Simulation summary

Formula & Case & Theory & Remark & Change from spin-orbit coupling in the optical effective mass (undoped host with as many electrons in rigid bands) [%] \\
\hline
hexagonal 2H-WSe₂ (P63/mmc) with Se sites 1.56% occupied by Cl (5.0×10²⁰ dopants/cm³) & periodically doped layered bulk, dopants neutral, r2SCAN+rVV10 cell kept as before doping & r2SCAN on r2SCAN+rVV10 geometries & the same calculation in HSE06 missed its lab check & 2 \\
Cl_S-doped cubic ZnS (F-43m) at 3.12% S-site occupancy (8.0×10^20 cm^-3) & neutral dopants in a periodic supercell, undoped r2SCAN lattice parameters & r2SCAN & the same calculation in HSE06 missed its lab check & 0.0 \\